Computed values

NaLaPd₄ (space group F-43m) by r²SCAN → room-temperature resistivity 55 μΩ·cm